crystal, space group, functional, result
Cr5Te6, "R-3, rhombohedral", r2SCAN meta-GGA, density 6.27 g/cm3; energy relative to competing phases 2 meV atom⁻¹; cohesive energy (E_coh) 3.26 eV per atom; density of states at the Fermi level 0.35 per eV per atom
SrSi4O9, "C2, monoclinic", a search for surface states (r2SCAN), calculated combined extension of occupied and unoccupied surface states into the gap 0.26 eV; calculated extension of filled surface states into the gap from the valence band edge 0.19 eV; calculated extension of empty surface states into the gap from the conduction band edge 0.07 eV